r2SCAN+rVV10 predicts that CdSb2O6 (Pnma) has a shear elastic modulus of 78 GPa and a modulus of elasticity of 201 GPa.